Calculated properties

When the product complex of the gas-phase protolysis Al(CH3CH(CH3)O)(CH3)2 + CH3CH2OH → Al(CH3CH2O)(CH3)2 + CH3CH(CH3)OH (multiplicity = 1) is calculated with r²SCAN-D4//ωB97X-D3(BJ) (remark: not checked against measurements), the H(298 K) − ΣH(free reactants, 298 K) is -91.2 kJ mol⁻¹.

We ran DD-PBE0 on HSE06 geometries on a substitutional C impurity at the O site paired with an O vacancy in polar orthorhombic hafnium oxide in Pca21, orthorhombic (charge +3, spin 1/2, on the O site with 3 Hf at a mean 2.10 Å and the O site with 4 Hf at a mean 2.18 Å, about C1 symmetry, nucleus: Hf with 5 O at 2.05 to 2.13 Å and 1 C at 2.20 Å, 2.2 Å from the atom with the most spin) (remark: the electron may be partly the host's own; the isotropic part lacks core polarization) and found that its isotropic component of the ¹⁷⁷Hf hyperfine tensor is 53.6 MHz and its ¹⁷⁷Hf anisotropic hyperfine parameter b (A∥ = a + 2b) is 7.02 MHz.

When an O atom (bonded to 4 In; 3.60 Å from the defect) at an O vacancy with one H 2.6 Å away (charge -1; as H on metal; the missing O was bonded to 2 In and 1 Zn; the metals nearest to the vacant site are In at 1.5 Å, In at 1.9 Å, Zn at 3.3 Å, Zn at 3.4 Å and Zn at 3.5 Å) in a-InGaZnO4 at a low density of 5.53 g/cm³ is calculated with HSE06 on r²SCAN geometries (remark: such values missed their lab check; a learned potential made the glass; the structure isn't a minimum in HSE06; metals trap two of the electrons, and in HSE06 such forms are almost never as stable as charge +1), the ¹⁷O quadrupole coupling constant (C_Q) is 2.29 MHz.

When an N atom (in C5H12CuNO; bonded to 3 C and Cu) of the adsorbed product of the step O-H* + Cu(dmap)2 → O-Cu(dmap)* + Hdmap (dmap = 1-dimethylamino-2-propoxo) on (101) surface of α-cristobalite SiO2 with a single-silanol density of 4.9 nm⁻² (at a coverage of 0.61/nm²) is calculated with r²SCAN ΔSCF on r²SCAN+rVV10 geometries (remark: its lab check passed, but had no case like this; the product may have lower forms), the BE(N 1s) relative to E_vac of the surface prior to adsorption (single-line experimental calibration) is 406.34 eV.

We ran HSE06 on interstitial Co diffusion in rutile germanium dioxide in P42/mnm, tetragonal (path: the lowest for long-range travel along one line, charge +3) (remark: a change of spin could lower the barrier; not checked against measurements) and found that its activation barrier for hopping is 2.88 eV.

We ran HISS on a substitutional Ag impurity at the Al site in alpha-alumina (total magnetization (μB): 2 for q = 0, 1 for q = -1) (remark: such values missed their lab check) and found that its reorganization energy in charge state 0, from the optimized geometry of charge state -1 is 1.23 eV, its Huang–Rhys factor on the q = 0 potential energy surface, starting from the q = -1 structure is 21, its energy of the effective phonon mode at charge 0, 1D configuration coordinate for the 0/-1 transition is 48 meV, its reorganization energy in charge state -1, from the optimized geometry of charge state 0 is 1.31 eV, its Huang–Rhys factor on the q = -1 potential energy surface, starting from the q = 0 structure is 23 and its energy of the effective phonon mode at charge -1, 1D configuration coordinate for the 0/-1 transition is 47 meV.

When a substitutional Cl impurity at the C site paired with a F interstitial defect in 4H-silicon carbide (4H polytype, charge +1, spin 1/2, on the hexagonal site of C, about C1 symmetry, nucleus: C with 4 Si at 1.84 to 1.91 Å, 1.84 Å from the atom with the most spin) is calculated with PBEsol on HSE06 geometries, the carbon-13 contact hyperfine coupling is 21.9 MHz, the axial component b of the carbon-13 hyperfine tensor (A∥ = a + 2b) is 1.04 MHz and the net spin within the atom's Voronoi cell is 0.024 electrons.

We ran one-shot HSE06 on r²SCAN+rVV10 orbitals and geometries on an unsupported 6-cation-layer ZrO2 (110) slab cleaved from the tetragonal P42/nmc phase (Miller indices based on a 3.6 × 3.6 × 5.2 Å unit cell, replacement of 3 O with 2 N, 1 such per 26 Å² cell on each surface) (remark: not checked against measurements; it may have no barrier to the lower form; only metastable; the k-mesh can miss a band edge) and found that its ionisation energy I (mean of top and bottom faces) is 7.37 eV, its Eea averaged over the two sides is 3.27 eV and its theoretical electronic band gap (counting any surface states) is 4.1 eV.

We ran r²SCAN molecular dynamics on the recoil ejection of Br from the surface of clean Si(100)-p(2×2) buckled-dimer surface after addition of 8.5 Br atoms per nm² (kick along the outward normal to the Br atom, which has 1 Br-Si bond to the surface and is outermost, 1.18 nm² cell at 0 K, one trajectory after a recoil of 3.668 eV, the departing fragment being the kicked atoms with any ligands that hung on them, less any that have broken away) and found that its maximum restoring force on the departing fragment is 2.27 eV/Å and its fragment rise at F_max is 1.42 Å.

When a surface O atom (bonded to H and Ga, and to Zr of the adsorbate; 0.2 Å below the adsorbate-free surface's top heavy atom) beside the adsorbed product of the step O-H* + ZrCp(NMe2)3 → O-Zr(C5H5)(NMe2)2* + HNMe2 on OH-terminated β-Ga2O3(010) with 5.8 terminal and 5.8 bridging hydroxyls per nm² (at a coverage of 0.73/nm²) is calculated with PBEsol ΔSCF on r²SCAN+rVV10 geometries (remark: its lab check passed, but had no case like this; the product may have lower forms), the BE(O 1s) relative to E_vac of the surface prior to adsorption (single-line experimental calibration) is 537.16 eV and the O 1s chemical shift referenced to the substrate's own O 1s line is 1.38 eV.

When the reaction Ir(C2H4)(Cp)* → Ir(Cp)* + C2H4* on Ir(211) is calculated with harmonic transition-state theory on RPBE//rev-vdW-DF2 (remark: an adsorbate's ring lies on the surface, and has nearly left its metal), the log10 kf(200 °C) in s⁻¹ is 11.0, the log10 kf(300 °C) in s⁻¹ is 11.5 and the log10 kf(400 °C) in s⁻¹ is 11.8.

When the reaction ZrCp2Cl2(g) + 2 SiH3N(CH3)2(g) → ZrSi2(s) + 6 C2H4(g) + 2 HCN(g) + 2 HCl(g) is calculated with r²SCAN+rVV10//rev-vdW-DF2 (remark: this method missed its lab check, putting depositions too far uphill), the E_elec(products) − E_elec(reactants) is 9.12 eV, the ΔG at 200 °C with each gas at 1 bar is 3.67 eV, the ΔG at 300 °C with each gas at 1 bar is 2.61 eV and the ΔG at 400 °C with each gas at 1 bar is 1.55 eV.

When a Zn atom (bonded to 4 O at 1.94 to 2.16 Å) in a-InZnO (In:Zn = 2:1) (melt-quench model no. 7, without defects) is calculated with r2SCAN (remark: such values missed their lab check; a learned potential made the glass), the ⁶⁷Zn quadrupole coupling C_Q (eQV_zz/h) is 24.4 MHz and the quadrupole asymmetry parameter η is 0.62.

When the tungsten growth reaction WF6(gas) + 3/4 Si2H6(gas) → W(solid) + 3/2 SiF4(gas) + 9/4 H2(gas) is calculated with CCSD(T) with measured sublimation enthalpies, the ΔHr at 298 K is -6.59 eV.

When one Sr atom on free-standing monolayer GaS with one S vacancy in the upper face (where it lands from above, in a periodic sheet of 63 atoms) is calculated with r²SCAN+rVV10, the E_HOMO − E_vac (atom side) is -4.21 eV and the E_LUMO − E_vac (atom side) is -2.73 eV.

When a Zn atom (bonded to 4 O at 1.92 to 2.04 Å) in amorphous InGaZnO_x (In/Ga/Zn molar ratio 2/1/3) (melt-quench model no. 7, without defects) is calculated with r2SCAN (remark: such values missed their lab check; a learned potential made the glass), the ⁶⁷Zn quadrupole coupling C_Q (eQV_zz/h) is 19.5 MHz and the quadrupole asymmetry parameter η is 0.53.

We ran rev-vdW-DF2 on N at the transition state for diffusion into the stepped Rh(211) surface (nitrogen coverage 1.4 nm⁻², connecting the most favorable sites on the surface and at most 2.15 Å beneath it) and found that its h_N above the clean-surface top atomic plane is -0.64 Å, its shortest d(N–Rh) is 1.81 Å and its Bader charge of the nitrogen atom is -0.72 e.

We ran r²SCAN+rVV10 on the amorphous Si2N2O slab with 1.7 NH2, 3.4 OH and 3.4 NH per square nanometre, after adsorbing 6.8 HCl per square nanometre (A = 1.18 nm² per surface cell) (remark: a rebuilt layer, which a real surface needn't reach; one patch of a glass that a learned potential made; the starting surface has a lower form) and found that its vacuum-level shift ΔE_vac from the unmodified surface, with the slab-interior potential as reference is 1.32 eV.

We ran r2SCAN on W diffusion along the Σ7 (21-30)[0001] symmetric tilt grain boundary in hcp Ru (remark: this method missed its lab check) and found that its relative stability of substitutional W (energy above the lowest-energy W state there) is 0.00 eV, its energy of the W_Ru–V_Ru pair relative to the most stable W state there is 1.25 eV and its relative energy of the W interstitial or interstitialcy, referenced to the most stable W state there is 1.31 eV.

We ran r²SCAN+rVV10 on α-In2Se3-type monolayer GaInSe3 (Se-Ga-Se-In-Se, bottom to top) (AbBaC polar variant, separately relaxed lattice constant, reference polar form with tetrahedral metal at the bottom) (remark: not checked against measurements) and found that its energy relative to the polar form is 5.85 meV per 5-atom cell.

When a Ti atom (bonded to 4 Cl, and to O of the surface) of intact adsorbed TiCl4 on hydroxylated anatase TiO2(001) surface (4.7 terminal OH/nm²) (at a coverage of 0.78/nm²) is calculated with r²SCAN+rVV10 (remark: the real surface's full reconstruction is left out; a bond of the surface opens), the min. Ti-Cl bond distance is 2.25 Å, the largest bonded Ti–Cl distance is 2.37 Å, the r(Ti_ads–O_surf) is 1.75 Å and the z coordinate relative to the highest non-hydrogen atom of the slab without adsorbate is 1.0 Å.

We ran PBEsol on HSE06 geometries on Pt on Al's site in wurtzite AlN in P63mc (charge +2, spin 1/2, about Cs symmetry, nucleus: N with 4 Al at 1.86 to 1.91 Å, 4.78 Å from the atom with the most spin, mean of 2 alike) and found that its ¹⁴N Fermi contact hyperfine constant is 2.40 MHz, its ¹⁴N anisotropic hyperfine constant b (A∥ = a + 2b) is 1.24 MHz, its ¹⁴N NQCC is 0.04 MHz and its net spin within the atom's Voronoi cell is 0.023 electrons.

When the As adatom defect in free-standing monolayer WSe2 (2H phase) is calculated with rev-vdW-DF2 (remark: the same atoms are lower as another defect; not checked against measurements), the charge-neutral formation energy relative to the elemental solid of As is 2.92 eV.

When a substitutional In impurity at the Si site in hexagonal Pd2Si (palladium silicide) in P-62m, hexagonal (most favorable crystallographically distinct site, rich conditions limited only by the pure elements or spontaneous vacancies, no other intermetallics or compounds included) is calculated with optB86b-vdW on r²SCAN geometries (remark: not checked against measurements), the In impurity formation energy in the Pd-rich limit, referenced to bulk In is -1.40 eV and the In impurity formation energy in the Si-rich limit, referenced to bulk In is 0.62 eV.

When the reaction GeH3C4H9(g) → GeH2C4H9* + H* (dissociative adsorption) at the two atoms of one dimer (bare Ge and bare Ge) on clean Ge(001)-2×1 (2.56 nm² cell) is calculated with transition-state theory on HSE06-D3(BJ)//r²SCAN+rVV10 (remark: r2SCAN+rVV10 missed its lab check on barriers), the log10[k(300 °C)/s⁻¹], starting from the adsorbed state is 6.8, the log10[k(400 °C)/s⁻¹], starting from the adsorbed state is 7.6 and the log10[k(500 °C)/s⁻¹], starting from the adsorbed state is 8.2.

We ran r²SCAN-D4//ωB97X-D3(BJ) on the gas-phase dissociative ionization e⁻ + Sc(vinyl)3 → Sc(vinyl)2⁺ + C2H3 + 2 e⁻ (remark: not checked against measurements) and found that its thermochemical onset at 0 K is 8.88 eV.

We ran r2SCAN on a substitutional N impurity at the P site paired with a substitutional O impurity at the P site in GaP (gallium phosphide) (charge -1, C1 symmetry, local vibrational mode: the 5th highest of 5) (remark: the cell may be too small; may lie within the host's longitudinal optical band) and found that its ω_harm is 420 cm-1, its ω_harm (¹⁶O→¹⁸O at defect O) is 405 cm-1 and its ν̃_harm (¹⁴N → ¹⁵N at the defect's N) is 419 cm-1.

When a V_O–H complex near the o-Hf0.5Zr0.5O2(100)/a-Al2O3 interface (distance from interface 1 into the amorphous Al2O3: 0.7 Å) is calculated with r2SCAN (remark: one site in one model; the passivant doesn't stay bonded at the defect; its depth differs with its charge; the same calculation in HSE06 missed its lab check), the ε(+3/+1) − E_VBM (orthorhombic Hf0.5Zr0.5O2) is 1.99 eV.

We ran harmonic transition-state theory on rev-vdW-DF2 on the dissociation of adsorbed Al(CH3)2Cl into adsorbed Al(CH3)2 and adsorbed Cl on the Al-terminated (100) surface of RuAl precovered with 3.1 cyclopentadienyl (Cp) per nm² (lateral cell area: 1.61 nm²) (remark: this method missed its lab check on clean surfaces' barriers; the barrier may be far too high, as the top wasn't joined to the reactant; any barrier to entering the layer is left out; no saddle, as the path falls straight to the products; may be too fast, as any rise to the separated fragments isn't counted) and found that its log10(reaction probability per collision from the gas) at 300 °C, site blocking by the layer ignored is -5.9.

We ran binary-encounter-Bethe (BEB) theory on G0W0 levels//ωB97X-D3(BJ) on gaseous BH2Me (name: methylborane) (remark: not checked against measurements) and found that its total electron impact ionisation cross-section at 15 eV is 0.524 Å², its total electron impact ionisation cross-section at 20 eV is 2.01 Å², its total electron impact ionisation cross-section at 30 eV is 4.13 Å², its total electron impact ionisation cross-section at 50 eV is 5.71 Å², its total electron impact ionisation cross-section at 70 eV is 5.97 Å² and its total electron impact ionisation cross-section at 100 eV is 5.73 Å².

When Mo migration by the interstitial mechanism in wurtzite GaN in P63mc (path: the lowest for long-range travel within one plane, charge +2) is calculated with HSE06 (remark: a rival form or path lies close; the supercell may bias an open shell's anisotropy; a loosely converged saddle; not checked against measurements), the strain derivative of the migration barrier for biaxial strain in the (001) plane (tensile positive) is -35 meV/%, the lowest (signed) strain coefficient of the migration energy among orientations, under uniaxial tension along [100] is -49 meV/% and the (∂Em/∂ε)_max over orientations, uniaxial stress along [100], tension positive is 20 meV/%.

We ran ωB97M-V//r²SCAN+rVV10 on the etch step CHF3(g) → CHF2 (on 1 O and 2 Sr) + F (on 4 Sr and 1 Ti), with the surface's Ti-O, Sr-O and Sr-O parted (CHF3 breaking its C-F bond) on tetragonal SrTiO3(001) (clean, SrO-terminated) (A = 1.21 nm² per surface cell) (remark: not checked against measurements) and found that its reaction energy from the separated reactants to the product is -3.13 eV.